Calculations on Cl_i in a melt-quenched a-InGaZnO4 model, dT/dt = -270 K/ps during the quench (relative to ½Cl2 with E_F at the conduction band minimum, for a site whose q = -1 configuration is chloride, Cl bridging two In atoms at 2.58 and 2.71 Å) with r2SCAN meta-GGA (remark: a learned potential made the glass; not checked against measurements; one site in one model) yield an energy required to form the defect in charge state -1 of -1.67 eV.